formula & symmetry & method & formation energy per atom [eV/atom] \\
\hline
Tc$_3$Ir & P6$_3$/mmc, hexagonal & r2SCAN & -0.2 \\